DFT results

According to DFT (r2SCAN), an O atom (bonded to 2 Ga and 1 Zn; 2.57 Å from the defect) at interstitial H (charge -1; as a hydroxyl; nearest metals Ga at 2.4 Å, Ga at 2.5 Å, Zn at 2.5 Å, Ga at 2.7 Å and Ga at 2.9 Å) in amorphous Ga-Zn-O with Ga:Zn = 1:1 (remark: such values missed their lab check; a learned potential made the glass; metals trap two of the electrons, and in HSE06 such forms are almost never as stable as charge +1; includes a lasting rearrangement of the glass) has a C_Q (e²qQ/h) of ¹⁷O of 5.78 MHz and a quadrupolar asymmetry parameter η_Q of 0.80.
At the HSE06 on r2SCAN geometries level, an O atom (bonded to 1 In, 1 Ga and 1 Zn; 2.69 Å from the defect) at interstitial H (charge +1; as a hydroxyl; nearest metals Ga at 2.6 Å, In at 2.6 Å, Zn at 2.6 Å, Zn at 2.9 Å and Ga at 3.2 Å) in non-crystalline InGaZnO4 (remark: such values missed their lab check; a learned potential made the glass; includes a lasting rearrangement of the glass; the sign means little, as η is near 1) shows a C_Q (e²qQ/h) of ¹⁷O of 4.78 MHz.